Crystal & Symmetry & Case & Method & Remark & Result \\
\hline
tetragonal BiFeO4 & I41md, tetragonal & - & SevenNet-0 (machine-learned potential) & - & bulk elastic modulus 128 GPa \\
tetragonal ruthenium monosulfide & P4/nmm, tetragonal & 2D sheet, 2 ML & HSE06+D3(BJ) & - & WF 4.9 eV \\
(001) orthorhombic Ag2In surface & Pnma, orthorhombic & 13.2 Å thin film & rev-vdW-DF2 & - & WF 4.4 eV \\
Ni2Mo3O8 & P63mc & neutral Mo vacancy, 26-atom cell, from the pure elements & r²SCAN+rVV10 & - & E_f 4.8 eV \\
tetragonal ordered Ta2.5Nb0.5In & I4/mmm, tetragonal & - & vdW-DF-cx & doubtful: it includes the strain energy of another functional's geometry & alloy formation enthalpy from the P4/mmm parent compounds Ta3In and Nb3In 4.904 meV atom⁻¹ \\
monoclinic BiGe2SbTe6 & Cm, monoclinic & - & DFT-PBEsol & - & E_f -0.1 eV atom⁻¹ \\
A15 Nb3Ge & Pm-3n & Rh substituting for Ge, 1 in 8 & PET-OMat-S (machine-learned potential) & - & substitution energy E_sub 0.3 eV \\
Ba2NiBiO6 & Fm-3m & - & DFT (LDA) & doubtful & DOS near E_F (about ±0.4 eV) 0.686 states/eV per atom \\
tetragonal silver indium selenide & - & Si dopant on an In site, 1 in every 10 substituted & LAK & doubtful: it includes the strain energy of another functional's geometry & substitution energy E_sub 2.2 eV \\
(001) monoclinic Fe3Ni2Pt4 surface & C2/m, monoclinic & 7.6 Å thin film & DFT-r2SCAN & - & average nearest-neighbor distance ⟨d_NN⟩ 2.521 Å; slab thickness between the outermost nuclei 6.348 Å; minimum nearest-neighbour distance 2.480 Å \\
monoclinic C3Nb2Y2 & C2/m, monoclinic & - & DFT-PBEsol & - & bulk elastic modulus 154 GPa \\
(110) fluorite-type radium fluoride surface & - & 9.0 Å thin film & r²SCAN+D4+SOC & - & ionization potential (IP) 6.5 eV \\
NiPt & P2/m & neutral Pt vacancy (site 2 of 3), 36-atom cell, Ni-rich & DFT-r2SCAN & - & E_f 1.7 eV \\
rhombohedral CrNSiTi & R3m, rhombohedral & - & HISS & - & magnetization M 0.5 μ_B/atom \\
monoclinic Ba3IrO6 & C2/m, monoclinic & - & revTPSS & - & magnetization M 0.3 μ_B/atom \\
rhombohedral zinc metastannate & R32, rhombohedral & Ge dopant on a Sn site, dopant: Ge, 12.5% & DFT-HSE06 & - & a 5.237 Å; c-axis lattice parameter 14.12 Å; average distance from the impurity site to the 6 nearest atoms 1.928 Å; volumetric strain based on volume per atom -1.713 % \\
monoclinic ordered In0.25Ga0.125Al0.625As & Pm, monoclinic & - & DFT-r2SCAN & - & a 7.084 Å; b 4.085 Å; c-axis lattice parameter 13.55 Å \\
monoclinic MgSe8Zr4 & C2/m, monoclinic & S dopant on a Se site (site 1 of 3), 1 in every 16 substituted & PET-OMAD-S (machine-learned potential) & - & substitution energy E_sub -0.4 eV \\
Fr2NbSeBr5 & I4mm & neutral Br-on-Nb antisite, 36-atom cell, from the pure elements & PET-MAD-S 1.6 (machine-learned potential) & - & E_f 7.0 eV \\
monoclinic AgF4Pd & P21/c, monoclinic & neutral native Pd interstitial, 24-atom host supercell & DFT-PBEsol & doubtful: the average over energy may be far from the value at the Fermi level itself, and can even change the other way & DOS near E_F (about ±0.4 eV) 0.422 states/eV per atom \\
tetragonal Ba4GeMg4Pb3 & I4mm, tetragonal & - & DFT-HSE06 & - & volume per atom 33 Å³/atom \\
Z-phase CrNNb & - & Sb dopant on a Nb site, 1 in every 8 substituted & DFT-r2SCAN & - & DOS near E_F (about ±0.4 eV) 0.430 states/eV per atom \\
orthorhombic SrTe4Y2 & Cmcm, orthorhombic & - & DFT-PBEsol & doubtful: the gap is so narrow that the bands may be inverted & CBM effective mass 0.41 mₑ \\
(100) tetragonal PdTa8 surface & I4/mmm, tetragonal & 9.6 Å thin film & HISS & doubtful: it includes the strain energy of another functional's geometry & surface energy γ 3.5 J/m2 \\